Calculated properties

Co3Pd (P4/mmm), neutral interstitial oxygen atom, 32-atom host supercell by GGA-PBEsol => electronic density of states near the Fermi level (within about 0.4 eV) 1.075 states/eV per atom, DOS spin polarization near E_F -61.76 %, net spin magnetization integrated over the cell 43.48 Bohr magnetons, largest local magnetic moment (spin contribution) 1.796 Bohr magnetons
Sc3Te4 (Pbam), bromine dopant on a tellurium site (4-fold site), site fraction 1/16 by PET-OMat-S (machine-learned potential) => ΔE_sub -0.31 eV
ScZnSn (010) surface (Pnma), thickness t = 4.3 Å by r²SCAN+SOC (remark: doubtful: it includes the strain energy of another functional's geometry) => surface energy γ 1.06 J m⁻²
Ca2Ag3AuGe2S8 (P2) by r²SCAN+rVV10 (remark: doubtful: it includes the strain energy of another functional's geometry) => mixing energy relative to CaAg2GeS4 and CaAu2GeS4 in the I222 structure 4.187 meV atom⁻¹